Calculated properties

- Si at the (21-31) twin boundary in hcp Ru, one solute atom per 0.93 nm²: r2SCAN (remark: this method missed its lab check) lowest segregation energy, referenced to a substitutional site in bulk Ru (negative values favour segregation) -1.13 eV